Computed values

Q: What does r²SCAN+D3(BJ) give for a neutral interstitial carbon atom in Se (elemental selenium) (space group P3121, no. 152) (27 atoms/cell) (remark: doubtful: it relaxed to a cell whose proportions differ from the given one's by over 8%)?
A: The theoretical largest energy gap near the Fermi level is 0.431 eV and the theoretical electronic gap between occupied and empty levels is 0.431 eV.
Experimentally, undoped Se (hexagonal, P3121) has a band gap of 1.74 eV (300 K, direct).

Q: What does DFT (LDA) give for a tin dopant on a gallium site in InGaSe2 (space group P63mc, no. 186) (-1.5% (0001) epitaxial strain, dopant fraction 1/8) (remark: doubtful)?
A: The theoretical largest energy gap near the Fermi level is 0.287 eV.

Q: What does DFT-PBEsol give for the neutral nitrogen vacancy (site 1 of 8) in SiGe5N8 (space group Pm, no. 6) (28 atoms/cell) (remark: doubtful: the moment doesn't fit the electron count, so bands are partly filled on this k-mesh)?
A: The theoretical largest energy gap near the Fermi level is 1.322 eV and the theoretical electronic gap between occupied and empty levels is 0.000 eV.

Q: What does DFT (LDA) give for an antimony dopant on a phosphorus site (next to 4 Ga) in Ga3AlP4 (space group P-4m2, no. 115) (1 out of 16)?
A: The theoretical largest energy gap near the Fermi level is 1.165 eV and the theoretical electronic gap between occupied and empty levels is 1.165 eV.

Q: What does HSEsol give for the neutral zinc vacancy (site 2 of 2) in MgZn2S3 (space group P3m1, no. 156) (24 atoms/cell)?
A: The theoretical largest energy gap near the Fermi level is 2.675 eV, the theoretical electronic gap between occupied and empty levels is 0.084 eV and the maximum site-projected spin moment is 0.328 Bohr magnetons.

Task: estimate the HSE06@PBE result for 6H-carborundum.
Answer: theoretical largest energy gap near the Fermi level 2.934 eV and theoretical electronic gap between occupied and empty levels 2.934 eV
In experiments on SiC (P63mc), the band gap is 3.0 eV (6H, indirect).

Task: estimate the HSEsol result for Nb substituting for Hf in HfZrGeTiO8 (space group I-4) (1 in 4).
Answer: theoretical largest energy gap near the Fermi level 2.883 eV, theoretical electronic gap between occupied and empty levels 1.890 eV, net μ_spin per cell 1 Bohr magnetons and maximum site-projected spin moment 0.552 Bohr magnetons

Task: estimate the DFT (r2SCAN) result for C substituting for N (next to 3 Al and 1 Sc) in ScAl2N3 (space group P63mc) (4.17% C).
Answer: theoretical largest energy gap near the Fermi level 1.802 eV and theoretical electronic gap between occupied and empty levels 1.023 eV